[DFT (r2SCAN)] Mg3HgBe4F16 [P-4]: shear modulus = 29 GPa, elastic modulus (E) = 78 GPa
[DFT-PBEsol] LaHfN2 [No. 166]: shear modulus = 117 GPa, elastic modulus (E) = 291 GPa
[DFT (r2SCAN)] LiSr2SiB3O9 [No. 176]: shear modulus = 102 GPa, elastic modulus (E) = 253 GPa
[DFT (r2SCAN)] Ce7O12 [No. 148]: shear modulus = 59 GPa, elastic modulus (E) = 157 GPa
[DFT-PBEsol] MgIn2Te4 [No. 82]: shear modulus = 13 GPa, elastic modulus (E) = 34 GPa
[r2SCAN+rVV10] Cd4TeS7 [No. 146]: shear modulus = 24 GPa, elastic modulus (E) = 64 GPa
[DFT (r2SCAN)] Zr2AlN [No. 63]: shear modulus = 102 GPa, elastic modulus (E) = 252 GPa
[DFT (r2SCAN)] PbBiInSn6Te9 [No. 143]: shear modulus = 20 GPa, elastic modulus (E) = 49 GPa
[DFT-PBEsol] LaRe4Ge2 [Pnnm]: shear modulus = 96 GPa, elastic modulus (E) = 250 GPa
[DFT (r2SCAN)] Hf2GaAl [P4/mmm]: shear modulus = 68 GPa, elastic modulus (E) = 171 GPa
[DFT-PBEsol] LiTi2V3O12 [No. 63]: shear modulus = 31 GPa, elastic modulus (E) = 73 GPa
[r2SCAN+rVV10] Y6Zr3N8F2 [No. 166]: shear modulus = 102 GPa, elastic modulus (E) = 248 GPa